## amorphous InGaZnO4, O atom (bonded to 2 In, 1 Ga and 1 Zn; 3.62 Å from the defect) at interstitial H (charge -1; as a hydroxyl; nearest metals Zn at 2.2 Å, Zn at 2.4 Å, In at 2.8 Å, Ga at 2.9 Å and Zn at 3.1 Å)
r2SCAN meta-GGA results
remark: such values missed their lab check; a learned potential made the glass; metals trap two of the electrons, and in HSE06 such forms are almost never as stable as charge +1; includes a lasting rearrangement of the glass
quadrupole coupling C_Q of ¹⁷O: -2.70 MHz
field-gradient asymmetry η: 0.79